GGA-PBEsol predicts that Pd2In [Pnma] (remark: not checked against measurements) has an electron-phonon mass enhancement parameter λ of 0.239, a transport electron-phonon coupling constant λtr along a of 0.261, a transport e-ph coupling strength in the b direction, λtr,b of 0.231, a transport electron-phonon coupling constant λtr along c of 0.249 and an Allen-Dynes logarithmic average phonon frequency of 11.5 meV.